DFT results

Within LAK on r2SCAN geometries, a Zn atom (bonded to 4 O at 1.95 to 2.02 Å) in amorphous InGaZnO$_{4}$ cooled from the melt at 3 K/ps (defect-free, quenched sample 7) (remark: such values missed their lab check; a learned potential made the glass) is found to have a zinc-67 quadrupolar coupling C_Q of 9.9 MHz.